According to HSE06, 6H-BaO<sub>3</sub>Ru has a calculated bandgap of 0.0 eV.